AlIn₂BAs₄ (space group No. 38) by TASK (remark: doubtful: the gap is so narrow that the bands may be inverted) => reciprocal of the direction-averaged inverse hole effective mass 0.065 m0